First-principles data

compound  symmetry  theory  absolute c-axis piezoelectric strain coefficient d33 [pC/N]
Na7(HPO4)2(PO4)  Pmn21  r²SCAN, for one domain at 0 K  21.2
Ba3CaOCl6  P63mc  r²SCAN+rVV10, for one domain at 0 K  10.9
wurtzite MgTe  P63mc  r²SCAN+rVV10, for one domain at 0 K  7.3
LiGa₂VN₄  I4̄2m  PBEsol, for one domain at 0 K  0.0
Ba₃WO₅Cl₂  Imm2  r²SCAN+rVV10, for one domain at 0 K  28.9
KLi₂NbS₄  I4̄2m  r²SCAN, for one domain at 0 K  0.0
SrBr2  Pca21  r²SCAN, for one domain at 0 K  13.1
NaTmTi₂O₆  Pmn2₁  r²SCAN+rVV10, for one domain at 0 K  5.5
La₂BiO₄Br  P4mm  r²SCAN, for one domain at 0 K  7.7
zirconium oxysulfate (ZrO(SO₄))  I4̄m2  PBEsol, for one domain at 0 K  0.0
indium oxide hydroxide (InO(OH))  Pmn2₁  r²SCAN, for one domain at 0 K  4.9
CsV₃O₆(SeO₃)₂  P6₃  r²SCAN, for one domain at 0 K  1.7
Ca₂ScVO₆  R3  r²SCAN, for one domain at 0 K  28.0
KI₂O₅F  Pc  r²SCAN+rVV10, for one domain at 0 K  21.1
NaAs₃F₁₀  P6₃  r²SCAN, for one domain at 0 K  13.3
LiTbCr₂O₈  P4̄n2  r²SCAN, for one domain at 0 K  0.0
La₃AlO₆  Cmc2₁  r²SCAN, for one domain at 0 K  1.0
potassium iodate (KIO₃)  Pna2₁  r²SCAN, for one domain at 0 K  22.4
scheelite-type sodium bismuth double tungstate  I4̄  r²SCAN, for one domain at 0 K  0.0
NaLi3Zn2Cl8  P1  r²SCAN+rVV10, for one domain at 0 K  32.1
Na₂AgBiBr₆  R3  r²SCAN+rVV10, for one domain at 0 K  0.5
wurtzite MgS  P63mc  r²SCAN, for one domain at 0 K  12.4
wurtzite carborundum  -  r²SCAN, for one domain at 0 K  0.6
CaAlSiH  P3m1  r²SCAN, for one domain at 0 K  16.2